DFT results

orthorhombic CoIr3 (Pmm2) was studied in r2SCAN, where its η of the EFG at Co equals 0.27.
FeRuIr4 (Cmc21) was studied in r2SCAN, where its η of the EFG at Fe equals 0.37, its η of the EFG at Ru equals 0.17 and its highest-frequency Ru NQR line equals 5.78 MHz.
Within r2SCAN+rVV10, monoclinic AgIrBr6 (C2/m) is found to have a η of the EFG at Ag of 0.07, a principal EFG component Vzz at the Ir site of 11.5 ×10²¹ V/m², a η of the EFG at Ir of 0.26, an Ir quadrupolar coupling magnitude of 227 MHz and a highest-frequency Ir NQR line of 115 MHz.
orthorhombic YHfAu6 (Pmm2) was studied in r2SCAN, where its η of the EFG at Hf equals 0.53.
Within r2SCAN, monoclinic HfTaPt4 (C2/m) is found to have a η of the EFG at Ta of 0.49.